DFT results

r²SCAN predicts that Al7Ca5Cu16La (P4/mmm, #123) has a volume of 16 Å³/atom.
r²SCAN predicts that a dilute Cu dopant in BNZr4 (Cmmm, #65) has a heat of solution of Cu of 1.20 eV, a heat of solution of Cu at saturation of 1.80 eV, a change of volume by one atom of Cu of 10.3 Å³ and an excess of the heat at saturation over that from the element of 0.60 eV.
r²SCAN gives Ru3Si4 (I4122) a spin polarisation of the current, negative for the minority spin of 0.00 %, a lowest plasma frequency of any direction of 2.03 eV, a highest plasma frequency of any direction of 2.25 eV, a resistivity times mean free path of 25.2 10⁻¹⁶ Ω m², a resistivity times mean free path, along the best axis of 24.6 10⁻¹⁶ Ω m² and a resistivity times mean free path, along the worst axis of 25.5 10⁻¹⁶ Ω m².
r2SCAN+rVV10 predicts that a H2O6Sc2SeY2(010) slab (Cmmm, #65) (remark: the crystal distorts in a learned potential) has a semilocal electron affinity of 0.91 eV and a semilocal ionisation energy of 3.05 eV.